Calculations on the point defect V_Rh^0 in tetragonal P3Rh4Sr (P4/mmm, no. 123) (32-atom cell, from the pure elements) with PET-OMat-S (machine-learned potential) yield a defect formation enthalpy ΔHf of 1.9 eV.
Calculations on a (10-11)-oriented rhombohedral PtRu surface (R-3m, no. 166) (7.0 Å film) with HSE12s yield a calculated band gap of 0.0 eV.
Calculations on a film with its surfaces parallel to the (100) planes of Ag2Sn (about 7 Å thick, with Bi for the outermost Sn) with HSE yield a work function φ of 4.2 eV.
Calculations on a (110)-oriented cubic FeLiNbSn surface (F-43m, no. 216) (6.5 Å film) with SevenNet-l3i5+D3(BJ) (machine-learned potential) yield a surface formation energy of 1.8 J m-2.
With r²SCAN, we obtain for a (11-20)-oriented rhombohedral InPY2 surface (R-3m, no. 166) (5.8 Å film) an avg. NN distance rNN of 2.845 angstrom, a distance between the top and bottom atomic planes of the slab of 4.164 angstrom and a smallest interatomic separation of 2.724 angstrom.
With r²SCAN, we obtain for orthorhombic Pb7PdPt2 (Fmm2, no. 42) a calculated band gap of 0.0 eV.
Calculations on the point defect C_i^0 in hcp Cd (36-atom cell) with r²SCAN yield an electronic density of states near the Fermi level (within about 0.4 eV) of 0.301 states/eV per atom.
With GGA-PBEsol, we obtain for the point defect V_Ge^0 (6-fold site) in tetragonal Ge3LaRu (I4mm, no. 107) (25-atom cell, from the pure elements) a defect formation enthalpy ΔHf of 2.7 eV.
Calculations on a (11-20)-oriented trigonal SZr2 surface (P-3m1, no. 164) (7.0 Å film) with HISS (remark: doubtful: it includes the strain energy of another functional's geometry) yield a surface formation energy of 1.9 J m-2.
With r²SCAN, we obtain for a (11-20)-oriented rhombohedral Al2MgPt4Y surface (R-3m, no. 166) (4.3 Å film) an avg. NN distance rNN of 2.538 angstrom, a distance between the top and bottom atomic planes of the slab of 2.690 angstrom and a smallest interatomic separation of 2.477 angstrom.
Calculations on the point defect Pd_i^0 in monoclinic Ga4Pd8Y (C2/m, no. 12) (26-atom cell) with LDA yield an electronic density of states near the Fermi level (within about 0.4 eV) of 0.388 states/eV per atom.
Calculations on a (11-20)-oriented trigonal CHf6N2 surface (P-31m, no. 162) (8.3 Å film) with HSE (remark: doubtful) yield an electronic density of states near the Fermi level (within about 0.2 eV) of 0.611 states/eV per atom.